formula & case & method & remark & quadrupolar coupling constant C$_{Q}$ for nitrogen-14 [MHz] & integrated spin magnetization in the atom's Voronoi volume [electrons] \\
\hline
wurtzite AlN & C-O pair (CN–ON), charge -1, spin 1/2, about Cs symmetry, nucleus: N with 4 Al at 1.86 to 1.91 Å, 1.9 Å from the atom with the most spin, mean of 2 alike & r2SCAN on HSE06 geometries & this charge is never the stable one & 0.28 & 0.053 \\